## ordered Hf0.75Zr0.25Se2 (C2/m), two-dimensional crystal, 1-layer slab
r²SCAN+rVV10 results
remark: doubtful: it includes the strain energy of another functional's geometry
ΔHf: -1.5 eV/atom

## ordered Ba0.75Sr0.25MoO4 (P1), neutral V_O (site 7 of 16), 24-atom supercell
HSE06@PBE results
calculated widest band gap in the vicinity of the Fermi level: 3.183 eV
calculated energy gap between occupied and unoccupied states: 2.554 eV

## In2CS (P3m1), N substituting for C, 1 in 9
DFT-PBEsol results
unit cell dimension a: 3.783 Å
unit-cell parameter c: 6.633 Å
average distance from the dopant site to its 4 nearest neighbors: 2.226 Å
lattice volume change on a per-atom basis: 0.141 %

## Ni2GeSi (Pmc21), (010) surface, 16.9 Å film
DFT-PBEsol results
vacuum work function: 4.5 eV